Calculated properties

At the DFT (r2SCAN) level, the Ir-Au compound Ir5Au [P2/m, no. 10] shows a density of states within about 0.4 eV of the Fermi level of 1.186 states/eV per atom. According to DFT (r2SCAN), a neutral Fe vacancy in TaFe2Pb3O9 [P-3m1] (30-atom cell) has a density of states within about 0.4 eV of the Fermi level of 0.345 states/eV per atom, a spin polarisation near the Fermi level of 7.27 %, a net spin moment of the cell of 10.64 μB and a largest spin moment on one atom of 3.814 μB. At the hybrid DFT (HSE06) level, S at the O position (S_O) (3-fold site) in palladium silver oxide PdAgO3 [Cmmm, no. 65] (1 in 18) shows a density of states within about 0.4 eV of the Fermi level of 0.242 states/eV per atom. At the DFT-PBEsol level, a neutral Sb-site vacancy (V_Sb) (site 1 of 2) in Y4Sb3S [Cmmm, no. 65] (32-atom cell) shows a density of states within about 0.4 eV of the Fermi level of 0.390 states/eV per atom. At the DFT-PBEsol level, Mo substituting for Fe in ScMnFe4 [F-43m] (25% Mo) shows a density of states within about 0.4 eV of the Fermi level of 0.878 states/eV per atom, a spin polarisation near the Fermi level of -10.88 %, a net spin moment of the cell of 6.825 μB and a largest spin moment on one atom of 3.188 μB. According to hybrid DFT (HSE06), CoCu5Sn6 [R-3] has a density of states within about 0.4 eV of the Fermi level of 0.347 states/eV per atom. According to WC, B substituting for C (site 2 of 2) in TiMoC [R3m] (1 in 8) has a density of states within about 0.4 eV of the Fermi level of 0.764 states/eV per atom. At the BEEF-vdW level, a neutral Ni-site vacancy (V_Ni) in niobium nickel silicide NbNiSi [Imma, no. 74] (36-atom cell) shows a density of states within about 0.4 eV of the Fermi level of 0.695 states/eV per atom. At the hybrid DFT (HSE06) level, the Ru-Rh compound Ru15Rh [Amm2, no. 38] shows a density of states within about 0.4 eV of the Fermi level of 0.658 states/eV per atom. At the rMS-RPBEl level, the Zr-Ni-Cu-Al compound ZrNiCuAl [P-3m1, no. 164] shows a density of states within about 0.4 eV of the Fermi level of 0.525 states/eV per atom. According to DFT-PBEsol, neutral B at an interstitial site (B_i) in Ir-In compound IrIn5 [I4/mcm, no. 140] (24-atom cell) has a density of states within about 0.4 eV of the Fermi level of 0.307 states/eV per atom. At the r2SCAN+SOC level, the Ba-Pt-Au compound Ba2Pt5Au5 [Pmmm, no. 47] shows a density of states within about 0.4 eV of the Fermi level of 0.453 states/eV per atom.